First-principles data

r²SCAN+U gives CaMn₂O₄ marokite a mean phonon frequency (Ca) of 238 cm-1, a mean phonon frequency (Mn) of 269 cm-1 and a mean phonon frequency (O) of 428 cm-1.

r²SCAN predicts that DyNiB₄ (I4/mmm) has a rms displacement at 298 K (Dy, c) of 0.061 Å, a rms displacement at 298 K (Dy, perpendicular to c) of 0.061 Å, a rms displacement at 298 K (Ni, c) of 0.065 Å, a rms displacement at 298 K (Ni, perpendicular to c) of 0.053 Å, a rms displacement at 298 K (B, c) of 0.060 Å and a rms displacement at 298 K (B, perpendicular to c) of 0.065 Å.

PBEsol + spin-orbit coupling predicts that Hf₂Ni (I4/mcm) has a plasma energy of 1.6 eV, a root mean square Fermi speed of 0.16 ×10⁶ m/s, a states of both spins at Fermi level of 0.67 per eV per atom, an electron phonon coupling lambda of 0.44, a transport electron phonon coupling of 0.43 and a phonon energy below which half of the transport coupling lies of 11 meV.

r²SCAN predicts that Cu₃ScS₃ (R3̄) has an electronic permittivity of 10.5, an ionic permittivity of 9.19, a refractive index of 3.24, a birefringence of 0.267, a reflectance below the gap of 0.279 and an electronic polarisability of 20.6 Å³ per formula unit.